First-principles data

FeSc2SnO6 [P1], at 600 K
functional: r2SCAN+U
κ_L along a: 4.4 W m-1 K-1
lattice thermal conductivity along the b axis: 4.3 W m-1 K-1
lattice part of the thermal conductivity along c: 4.1 W m-1 K-1